DFT results

1. aqueous conversion of [Fe(NH3)(H2O)5]²⁺ (octahedral, quintet) to [Fe(NH3)(H2O)4]²⁺ (trigonal bipyramidal, quintet), any H2O consumed or released counted as liquid water: r²SCAN-D4/SMD//B3LYP-D4 with no outer waters (remark: not checked against measurements) standard Gibbs free energy change at 25 °C 13.8 kJ/mol
2. the Σ3 (552)/(112)[1-10] asymmetric tilt grain boundary in bcc W: DFT-r2SCAN smallest distance between two W atoms 2.49 angstrom
3. amorphous indium gallium zinc oxide with an atomic ratio of In:Ga:Zn = 3:1:2, O vacancy (charge +1; the missing O was bonded to 3 In and 1 Zn; nearest metals Zn at 1.7 Å, In at 2.1 Å, In at 2.4 Å, In at 2.7 Å and In at 3.4 Å): DFT-HSE06 (remark: not checked against measurements; a learned potential made the glass; it may ionize in a larger cell) excess energy over the mean of the next higher and next lower charge states (positive means never the ground state) 0.67 eV
4. the aqueous oxidation of the Si-Sn bond of SiF3-SnH3 (a cluster model of SiGeSn) by H2O2, 3 further explicit waters, etchant at 1 mol/L, multistep oxidation: LC-ωPBE-D3(BJ)/SMD//B3LYP-D4 (remark: this method missed its lab check) ΔG of the reactant complex vs. separated reactants (25 °C) 29.9 kJ/mol, Gibbs free energy of the first transition state (Si-O bond formation and H transfer) relative to the separated reactants at 25 °C 33.8 kJ/mol, Gibbs energy of the addition intermediate at 25 °C measured from the isolated reactants 29.3 kJ/mol, Gibbs free energy of TS2 (Sn–O bond formation, Si–Sn and O–O bond cleavage, H transfer) relative to the separated reactants at 25 °C 76.2 kJ/mol, relative Gibbs energy of the post-reaction complex (25 °C, separated reactants as zero) -458.4 kJ/mol
5. silicon, defect pair of a substitutional Sb impurity and the N interstitial, charge +1, spin 1/2, about Cs symmetry, nucleus: Si with 4 Si at 2.33 to 2.36 Å, 3.72 Å from the atom with the most spin, mean of 2 alike: PBEsol on HSE06 geometries (remark: sensitive to the k-mesh; the isotropic part lacks core polarization) Fermi-contact hyperfine coupling a for silicon-29 -16.1 MHz, anisotropic ²⁹Si hyperfine constant b (A∥ = a + 2b) -3.33 MHz
6. gaseous IrF2(OH), name: difluoro(hydroxo)iridium: PBE0-D3(BJ)//ωB97X-D3(BJ) (remark: not checked against measurements) first vertical ionization energy 10.36 eV, adiabatic ionization potential 9.76 eV, VEA 2.06 eV, adiabatic EA 2.44 eV, negative-ion vertical detachment energy 2.90 eV
7. TaBr5(a) + H(a) → TaBr4(a) + HBr(a) on TaSi2(10-12) (Si-terminated): harmonic transition-state theory on optB88-vdW//rev-vdW-DF2 (remark: the same calculation in rev-vdW-DF2 missed its lab check on barriers; the barrier may be far too high, as the path may not begin at the reactant's lowest pose) log10 of the forward reaction rate per site in s⁻¹ at unit coverages and 200 °C 1.0, log10 of the forward reaction rate per site in s⁻¹ at unit coverages and 300 °C 3.2, log10 of the forward reaction rate per site in s⁻¹ at unit coverages and 400 °C 4.7, log10 of the reverse rate coefficient in s⁻¹ per surface site at 300 °C, for unit coverages of the reacting species 7.5
8. bare Ru(0001) surface, reaction HBpin → B(pin)* + H* (HBpin = pinacolborane), A = 1.01 nm² per cell: optB88-vdW//r²SCAN+rVV10 (remark: r2SCAN+rVV10 missed its lab check on barriers; a higher saddle may lie on the way) transition-state energy relative to the separated reactants -1.46 eV, largest barrier from a minimum on the path itself 0.02 eV
9. Ta(CH3C(CH2)(CH3)N)(N(CH3)2)3 adsorbed on N-terminated ε-TaN(10-11): rev-vdW-DF2 length of the longest C-N bond within the adsorbed species 1.49 angstrom
10. aqueous [VOF3(OH)(H2O)]⁻, distorted octahedral, singlet: B3LYP-D4/C-PCM with no outer waters bond length r(O-H) at the H bearing the most positive charge 0.970 angstrom, zero-point energy (ZPE) 122.6 kJ/mol, ligancy of V 6
11. rhombohedral barium titanium oxide, Sr substitutional on Ti: DD-RSH-CAM nearest-neighbor Sr-O distance (charge state 0) 2.22 angstrom, distance of the Sr atom from the lattice site, charge 0 0.12 angstrom, nearest-neighbor Sr-O distance (charge state -1) 2.30 angstrom, distance of the Sr atom from the lattice site, charge -1 0.12 angstrom, nearest-neighbor Sr-O distance (charge state -2) 2.30 angstrom, distance of the Sr atom from the lattice site, charge -2 0.15 angstrom
12. amorphous InGaZn4O7 capped with amorphous Al2O3, Ga atom (bonded to 4 O at 1.83 to 1.95 Å; at the interface) in a stack: r²SCAN ΔSCF on HSE06 geometries (remark: atoms' shifts narrowly missed their lab check; one small model of the interface) Ga 2p BE shift (reference: mean peak position inside the amorphous InGaZn4O7 film) 0.96 eV
13. hydroxylated α-Al2O3(0001) (15.3 bridging OH/nm²), surface O atom (bonded to 2 Al, and to Ga of the adsorbate; accepting an H bond from O; level with the adsorbate-free surface's top heavy atom) beside the adsorbed product of the step O-H* + GaEt3 → O-GaEt2* + C2H6, coverage = 0.73/nm2: r²SCAN on r²SCAN+rVV10 geometries (remark: the product may have lower forms) Bader charge on O in the ground state -1.51 e, QTAIM charge of O in the presence of the core hole, including the hole's charge -0.88 e
14. indium gallium zinc oxide in R3m, Al substitutional on In, ordered structure, neutral defects, concentration 1 × 10²⁰ cm⁻³, directionally averaged: HSE06 (partly with r²SCAN force constants) + T-matrix and Boltzmann transport (remark: the same calculation in r2SCAN missed its lab check; the real, disordered material conducts heat much less well) lattice thermal conductivity κ_L at 300 K in the mass-only approximation for defect scattering 23.7 W/m-K, lattice thermal conductivity at 300 K with defect scattering from force-constant changes only 24.5 W/m-K
15. amorphous SiO2 with 4.1 OH per nm², reaction O-H* + MoO2Cl2 → O-MoO2Cl* + HCl at a full inhibitor layer of hexamethyldisilazane (bound by SiMe3(NHSiMe3) + H* → SiC3H9* + SiC3H11N; 2.8 per nm²), 1.45 nm² cell: r²SCAN+rVV10 (remark: one patch of a glass that a learned potential made; the slab has a lower form) reacting H-Cl distance at the transition state 1.50 angstrom, reacting Mo-O distance at the transition state 2.00 angstrom, reacting O-H distance at the transition state 1.25 angstrom, reacting Mo-Cl distance at the transition state 2.91 angstrom
16. bare TiO2 anatase (101) surface, surface Ti atom (bonded to 5 O, and to Cl of the adsorbate; 0.7 Å below the adsorbate-free surface's top heavy atom; one of 2 alike) beside reacted MoOCl4 (split into Cl3MoO (on O and Ti) and Cl (on Ti)), coverage = 0.86/nm2: r²SCAN+rVV10 (remark: other products may be lower) shortest Ti–O bond length 1.82 angstrom, max. Ti-O bond distance 2.09 angstrom, r(Ti_surf–Cl_ads) 2.57 angstrom
17. amorphous indium gallium zinc oxide with an atomic ratio of In:Ga:Zn = 1:1:4, Zn atom (bonded to 3 O and 1 H; to 4 O without the defect; 1.77 Å from the defect) at an O vacancy holding one H (charge +1; as H on metal; the missing O was bonded to 1 In and 3 Zn; nearest metals Zn at 1.7 Å, Zn at 1.9 Å, In at 2.2 Å, Zn at 2.5 Å and Ga at 3.6 Å): HSE06 on r²SCAN geometries (remark: such values missed their lab check; a learned potential made the glass) zinc-67 quadrupolar coupling C_Q -19.9 MHz
18. rutile germanium oxide, defect pair of an As substitutional on Ge and a F substitutional on O, charge 0, atom: As with 5 O at 1.85 to 2.12 Å and 1 F at 2.31 Å, part of the defect: r²SCAN ΔSCF (remark: such values missed their lab check) As 3d BE shift referenced to the arsenic-on-germanium defect with charge +1 -2.28 eV, initial-state As 3d binding-energy shift with respect to the As_Ge defect with charge +1 -2.74 eV, final-state relaxation contribution to the As 3d BE shift (reference: As on the Ge sublattice at charge +1) 0.46 eV
19. gas-phase reaction W(CO)5(PH3) → W(CO)4(PH3) + CO: a collision-limit estimate on ωB97M(2)//PBE0-D3(BJ) (remark: not checked against measurements) upper bound on log10(k∞/s⁻¹) at 200 °C -2.8, upper bound on log10(k∞/s⁻¹) at 300 °C 1.0, upper bound on log10(k∞/s⁻¹) at 400 °C 3.6
20. isolated system of one neutral neon atom and one neutral hafnium atom, lowest-energy electronic solution found: scalar-relativistic r²SCAN HOMO energy at 0.6 Å -2.97 eV, HOMO energy at 0.7 Å -3.17 eV, HOMO energy at 0.8 Å -2.97 eV, HOMO energy at 0.9 Å -4.12 eV, HOMO energy at 1 Å -3.69 eV, HOMO energy at 1.1 Å -3.21 eV
21. AlN (wurtzite), Gd content 4.17% of cation sites, zero stress, one Al46Gd2N48 SQS supercell, coherent switching path through the planar layered-hexagonal structure: DFT (LDA) (remark: the same calculation in r2SCAN+rVV10 missed its lab check; real films switch at far lower fields) intrinsic coercive field from the maximum slope of the switching path, forward 27.4 MV/cm, homogeneous-switching coercive field from the path's steepest slope, backward 27.4 MV/cm
22. wurtzite Al0.67Sc0.33N with Ti on 6.25% of the cation sites and compensating vacancies on 2.08% of the cation sites, stress-free, one quasi-random Al28Sc16Ti3N48 cell, single domain: DFT-r2SCAN (remark: the same calculation in r2SCAN+rVV10 missed its lab check) d33 34.9 pm/V, d31 -11.6 pm/V, d15 -1.2 pm/V, d33,f with in-plane substrate clamping, along c 17.02 pm/V
23. supported Ru_3 cluster on NH2- and NH-covered β-Si3N4(10-10) (4.5 and 4.5 per nm², respectively): r²SCAN+rVV10 (remark: this method missed its lab check; reactions weren't searched for, so a lower one may exist) energy of a surface-bond-breaking form relative to the ground-state intact form -0.80 eV
24. gaseous TeH(SH), name: hydrido(sulfanyl)tellurium: ωB97M-V//ωB97X-D3(BJ) (remark: not checked against measurements) first vertical ionization energy 8.88 eV, adiabatic ionization potential 8.43 eV, VEA 0.01 eV, adiabatic EA 1.05 eV, negative-ion vertical detachment energy 2.00 eV